Calculated properties

Hf2Zr2Se3S2Te3 (Pm); HSE06+D3(BJ) (remark: doubtful: the cell and its end members may not have kept one structure); ΔH_mix relative to Hf₂Zr₂S₅Te₃ (Pm) and Hf₂Zr₂Se₅Te₃ (Pm): 2.981 meV atom⁻¹